According to rVV10, the point defect B_Te (site 3 of 3) in alpha-As₂Te₃ (1 in 18) (remark: doubtful) has a substitution energy of 2.7 eV.
According to HSE06, the (100) surface plane of In₂TeS₄ [I4/m, no. 87] (14.5 Å film) has a calculated smallest direct gap of 2.454 eV.